Within r2SCAN meta-GGA, Al$_2$GaTa [I4/mmm] is found to have a heat of formation of -0.35 eV atom⁻¹.

Y$_3$Ge [Pnma] (spin polarisation off) was studied in r2SCAN meta-GGA, where its elastic shear modulus equals 31.8 GPa and its elastic modulus equals 80 GPa.